First-principles data

[r²SCAN] Zr4C2O (space group C2/m): average partial charge on zirconium by Bader partitioning = 1.44 e, average partial charge on carbon by Bader partitioning = -2.13 e, average partial charge on oxygen by Bader partitioning = -1.49 e
[r2SCAN+U] Mg2WMoO6 (space group P1): electron occupation of the 5d subshell per tungsten atom = 3.2, centroid of the occupied W 5d PDOS (E_VBM = 0) = -5.31 eV, electron occupation of the 4d subshell per molybdenum atom = 4.1, centroid of the occupied Mo 4d PDOS (E_VBM = 0) = -3.30 eV, electron occupation of the 2p subshell per oxygen atom = 5.1, centroid of the occupied O 2p PDOS (E_VBM = 0) = -4.51 eV